Calculated properties

r²SCAN molecular dynamics run on fluorine-terminated silicon (100) in the 2×1 reconstruction (one F at each end of every dimer), one impact of a neutral 50 eV Ar atom, incident at 75° from the normal, on a line that passes 1.24 Å from F 1.5 Å above the top and 0.74 Å from F 1.5 Å above the top, slab at 0 K, depths below the host's highest atom, negative above it (remark: one trajectory, not a mean) finished: change in potential energy ΔU at t = 0.8 fs = -0.02 eV, change in potential energy ΔU at t = 5 fs = 0.03 eV, change in potential energy ΔU at t = 9.2 fs = 0.21 eV, change in potential energy ΔU at t = 13.4 fs = 0.45 eV, change in potential energy ΔU at t = 17.6 fs = 0.42 eV, change in potential energy ΔU at t = 21.8 fs = 0.21 eV